Computed values

pristine (-111) facet of m-ZrO2, F atom (bonded to 2 Zr of the surface) of the adsorbed product of the step WF5* → WF4* + F* (earlier: WF6 dissociates at its bond to F), coverage 0.75 per nm² / HSE06 ΔSCF on r2SCAN+rVV10 geometries (remark: not checked against measurements; the product may have lower forms) / ΔBE(F 1s) vs. F bonded to W in WF6(g) -3.42 eV
Si0.5Ge0.5(100)-p(2×2) (clean, asymmetric-dimer model), F atom (bonded to Si of the surface) of reacted NF3 (split into FN (on Ge and Si), F (on Si) and F (on Ge)), coverage 0.82 per nm² / r2SCAN ΔSCF on r2SCAN+rVV10 geometries (remark: not checked against measurements; one random arrangement of the alloy; other products may be lower) / ΔBE(F 1s) vs. F bonded to N in NF3(g) -4.44 eV / initial-state term of ΔE_B(F 1s) relative to F attached to N in NF3 gas -2.34 eV / final-state contribution to the F 1s core-level shift relative to F bonded to N in gas-phase NF3 -2.10 eV
pristine (001) facet of m-HfO2, F atom (in F4Mo; bonded to Mo, and to Hf of the surface) of reacted MoF6 (split into F4Mo (on Hf and O) and 2 × F (on Hf)), coverage 0.95 per nm² / r2SCAN ΔSCF on r2SCAN+rVV10 geometries (remark: not checked against measurements; the surface is metastable, as it has a lower form; other products may be lower) / ΔBE(F 1s) vs. F bonded to Mo in MoF6(g) -1.74 eV / initial-state term of ΔE_B(F 1s) relative to F attached to Mo in MoF6 gas -0.65 eV / final-state contribution to the F 1s core-level shift relative to F bonded to Mo in gas-phase MoF6 -1.09 eV
bare (111) slab of bixbyite-phase In2O3, F atom (in FXe; bonded to Xe) of reacted XeF2 (split into FXe (on O) and F (on In)), coverage 0.56 per nm² / PBEsol ΔSCF on r2SCAN+rVV10 geometries (remark: not checked against measurements; other products may be lower; less sure, as electrons probably drifted into a level that the hole pulls down; a charge-transfer final state, so the main line may lie higher) / ΔBE(F 1s) vs. F bonded to Xe in XeF2(g) -2.64 eV